First-principles data

rMS-RPBEl run on SnNiCu2 (P4/mmm) finished: computed band gap = 0.00 eV
BEEF-vdW run on PdTa4 (I4/m), external pressure of 2.5 GPa finished: density of states within about 0.2 eV of the Fermi level = 0.912 states/eV per atom
rVV10 run on CCl2F3I (Cmce), under uniaxial strain of +2.4% in the [001] direction, other dimensions fixed (remark: doubtful) finished: electron effective mass = 3.07 electron masses
HSE06 run on Mn2V6Ti (C2/m) finished: density of states within about 0.2 eV of the Fermi level = 0.597 states/eV per atom
LAK run on ordered Ta0.75Nb0.25 (Cmcm) finished: density of states within about 0.2 eV of the Fermi level = 1.193 states/eV per atom
LDA run on 4H-GeC (P63mc), under uniaxial strain of -4.5% in the [0001] direction, other dimensions fixed finished: hole mass (harmonic mean over directions) = 0.410 m_e
PET-OMat-S (machine-learned potential) run on SrPdFeAl5 (Imm2) finished: formation energy = -0.41 eV per atom
r2SCAN run on IrCu3Al4 (Cmmm) finished: volume = 13.0 Å³ per atom